DFT results

* amorphous SiO₂ with a surface Si-CH₃ density of 4.1 nm⁻², etch step (*O)2Si(CH3)2 + HF(g) + NH3(g) → (*O)2SiF(CH3) + CH4(g) + NH3(g) (HF replacing CH3, with NH3 as the proton's relay), at the Si that starts bonded to O at 1.64, O at 1.65, C at 1.84 and C at 1.85 Å, whose 1.84 Å bond breaks, 1.45 nm² cell: transition-state theory on rev-vdW-DF2//r²SCAN+rVV10 (remark: r2SCAN+rVV10 missed its lab check on barriers; a higher saddle may lie on the way; may include the release of crowding strain; one patch of a glass that a learned potential made; one site of one small amorphous model) log₁₀[k(25 °C)/s⁻¹] for reaction from the adsorbed complex -13.3, log₁₀[k(250 °C)/s⁻¹] for reaction from the adsorbed complex -2.7
* H/Ge(100)-(2×1) with H-Ge-Ge-H dimers, etch step (*Ge)2GeF2 + HF(g) + HF(g) → (*Ge)GeF3 + *GeH + HF(g) (HF breaking the Ge-Ge back bond, with a second HF as the proton's relay; once the site has reacted with 1 HF), 1.28 nm² cell: transition-state theory on r²SCAN+rVV10 (remark: this method missed its lab check on barriers; a lower path may exist) log₁₀[k(25 °C)/s⁻¹] for reaction from the adsorbed complex -20.9, log₁₀[k(250 °C)/s⁻¹] for reaction from the adsorbed complex -6.4, log₁₀[k(600 °C)/s⁻¹] for reaction from the adsorbed complex 1.3